Simulation summary

[r2SCAN+rVV10] 1T-niobium disulfide: mean atoms-in-molecules (AIM) charge on Nb = 1.82 e, mean atoms-in-molecules (AIM) charge on S = -0.91 e
[DFT (r2SCAN)] V4W4Mo3 (space group C2/m): mean atoms-in-molecules (AIM) charge on V = 0.69 e, mean atoms-in-molecules (AIM) charge on W = -0.48 e, mean atoms-in-molecules (AIM) charge on Mo = -0.28 e
[DFT (r2SCAN)] Al2Pd5ZrY2 (space group P4/mbm): Y 4d orbital occupancy per atom = 1.9, yttrium 4d band centre (filled states only, Fermi level at zero) = -2.59 eV, Zr 4d orbital occupancy per atom = 2.8, zirconium 4d band centre (filled states only, Fermi level at zero) = -2.46 eV, Pd 4d orbital occupancy per atom = 9.3, palladium 4d band centre (filled states only, Fermi level at zero) = -3.62 eV
[r2SCAN+rVV10] Ag2K3Cl7 (space group I4/mmm): K 3p orbital occupancy per atom = 6.0, potassium 3p band centre (filled states only, Fermi level at zero) = -12.58 eV, Ag 4d orbital occupancy per atom = 9.5, silver 4d band centre (filled states only, Fermi level at zero) = -3.71 eV, Cl 3p orbital occupancy per atom = 5.6, chlorine 3p band centre (filled states only, Fermi level at zero) = -2.40 eV
[DFT (r2SCAN)] Ba2LuCu3O6 (space group P4/mmm): E_f = -2.11 eV/atom
[r2SCAN+U shifted to the HSE06 gap] Ag2PbMnF8 (space group P2/m): theoretical onset energy in excess of the band gap E_g = 0.12 eV, direct-transition absorption onset at α = 10 × 10⁴ cm⁻¹ = 2.61 eV, direct contribution to the absorption coefficient at 589 nm = 0.00 per μm, ideal solar cell efficiency for a 0.5 μm thick absorber with direct absorption only = 14.2 %
[DFT (r2SCAN)] RuCoFe2Sb8 (space group P2/m): m(Co) = 0.76 μB
[DFT (r2SCAN)] Al3CuNi2Hf3 (space group P-62m): E_f = -0.58 eV/atom
[DFT (r2SCAN)] Zn5Cu6V (space group Cmmm): mean atoms-in-molecules (AIM) charge on V = 0.97 e, mean atoms-in-molecules (AIM) charge on Cu = -0.28 e, mean atoms-in-molecules (AIM) charge on Zn = 0.14 e
[r2SCAN+rVV10] C11H9FN2O2 (space group P-1): electron band mass = 13.00 m0
[DFT (r2SCAN)] Yb2FeAl3 (space group R-3m): main component V_zz of the EFG tensor at Fe = -1.08 ×10²¹ V/m², η of the EFG at Fe = 0.00, main component V_zz of the EFG tensor at Al = -1.49 ×10²¹ V/m², η of the EFG at Al = 0.68, absolute value of eQV_zz/h at the aluminum nucleus = 5.27 MHz, highest zero-field quadrupole resonance frequency of the Al nuclei = 1.47 MHz
[DFT (r2SCAN)] Co2NiAl3 (space group P4/mmm): real part of the dielectric constant at a wavelength of 633 nm = 0.89, imaginary part of the dielectric function at 633 nm = 14
[r2SCAN+rVV10] TiPu2Na2Se6 (space group C2/m): selenium 4p band centre (filled states only, Fermi level at zero) = -2.91 eV
[r2SCAN+rVV10] AuLaS2 (space group P2_1/m): hole effective mass along b = 0.24 m0, hole effective mass along [100] = 1.9 m0
[DFT (r2SCAN)] SnIn3Ag (space group Fmmm): CIELAB lightness L* = 94, CIELAB red-green coordinate a* = 0.00, CIELAB b* (+ yellow, − blue) = 1, CIELAB chroma C* = 1
[r2SCAN+U] BaVF6 (space group P-1): effective density of states in the valence band at room temperature = 1.4e+21 per cm³, spacing between the uppermost valence band and the next one of like spin = 2.37 eV, energy separation between the spin-up and spin-down valence-band maxima = 2.44 eV
[r2SCAN+U] BiNi2SnO6 (space group R3): formation energy relative to the convex hull = 66 meV per atom, ρ_calc = 7.67 g/cm3, ΔE_f with SOC = -1.332 eV/atom
[DFT (r2SCAN)] Ba2MgIrO6 (space group Fm-3m), 193Ir Mössbauer spectrum: isomeric shift of iridium referred to Ir metal = 0.77 mm/s
[DFT (r2SCAN)] Mn4CaS8 (space group R-3m): Bader volume averaged over Ca sites = 14.1 Å³, Bader volume averaged over Mn sites = 9.4 Å³, Bader volume averaged over S sites = 27.7 Å³
[DFT (r2SCAN)] La12Fe6Sb (space group Im-3), 121Sb Mössbauer spectrum: δ(Sb) relative to InSb = 1.07 mm/s, Mössbauer quadrupole coupling of antimony = -0.79 mm/s, main component V_zz of the EFG tensor at Sb = 1.79 ×10²¹ V/m², η of the EFG at Sb = 0.73
[r2SCAN + SOC] Sc3SbO7 (space group Cmcm): spin splitting ΔE_VB = 0.00 meV, linear spin-splitting coefficient for holes = 0.00 eV Å, CB spin splitting = 0.00 meV, linear spin-splitting coefficient of the conduction band = 0.00 eV Å
[DFT (r2SCAN)] CuRbF4 (space group P2_1/c): minimum Cu–F interatomic distance = 1.77 Å, minimum Rb–F interatomic distance = 2.88 Å
[DFT (r2SCAN)] In2IrLa3 (space group Cmmm): interband contribution to ε_2 at 3 eV = 11, interband contribution to ε_2 at 5 eV = 7.4
[hybrid DFT (HSE06)] FrSmSe2O8 (space group P-3) (remark: 4f levels left out): theoretical band gap = 6.14 eV